Calculated properties

amorphous SiO2 with 4.1 OH per 100 Å² of surface, reaction [C4H7O2]* + MoO2Cl2 → Cl* + [C4H7O2]MoO2Cl at a full inhibitor layer of butanoic acid (bound by nPrCOOH + OH* → C4H7O2* + H2O; 3.4 per nm²), 1.45 nm² cell, gas at 10 Pa
functional: transition-state theory on HSE06-D3(BJ)//r²SCAN+rVV10
remark: not checked against measurements; one patch of a glass that a learned potential made; the slab has a lower form; with estimated vibrations
log10 of the rate constant of the reaction from the adsorbed state in s⁻¹ (400 °C): -1.8